DFT results

LaZrC2 in R-3m by RPA@r²SCAN => heat of formation -0.24 eV atom⁻¹
KHgBr3 in Pm-3m by r2SCAN => heat of formation -1.17 eV atom⁻¹; vs experimental value: KHgBr3 (phase not stated): formation enthalpy -550.2 kJ/mol
PtCuAl in Imma by r2SCAN => heat of formation -0.48 eV atom⁻¹
CuCd2GaSe4 in Pmn21 by PBEsol => heat of formation -0.49 eV atom⁻¹
Ag2B2SSe3 in P1, P1 order with 50% unlike pairs by HSE06 => heat of formation -0.20 eV atom⁻¹
BaCaHgP2 in P1, P1 order with 64% unlike pairs by PET-MAD-S 1.6+D3(BJ) (machine-learned potential) => heat of formation -0.98 eV atom⁻¹
SbAs3Se2Te4 in Pm by MACE-MPA-0+D3(BJ) (machine-learned potential) => heat of formation -0.09 eV atom⁻¹
TiZnAu in I4mm by r2SCAN => heat of formation -0.34 eV atom⁻¹
PbHgS2 in P4/mmm by RPA@r²SCAN => heat of formation -0.36 eV atom⁻¹
Ti3GeO in Pm-3m by MS-B86bl (remark: doubtful) => heat of formation -1.19 eV atom⁻¹
CoIn2GeO6 in R3 by PBEsol => heat of formation -1.46 eV atom⁻¹
W4AgRhAl6 in P-3m1 by LDA (remark: doubtful: it includes the strain energy of another functional's geometry) => heat of formation -0.13 eV atom⁻¹
Hf2Ru2SiGe3 in Amm2 by PBEsol => heat of formation -0.49 eV atom⁻¹
Ga4Al2PSb5 in P3m1 by SevenNet-0 (machine-learned potential) => heat of formation -0.19 eV atom⁻¹
Pd8Zn2Sb in C2/m by PBEsol => heat of formation -0.39 eV atom⁻¹
Ni3Sb in I4/mmm by RPA@PBEsol (remark: doubtful: it includes the strain energy of another functional's geometry) => heat of formation -0.15 eV atom⁻¹; vs experimental value: Ni3Sb (δ, Pmmn): formation enthalpy -75.3 kJ/mol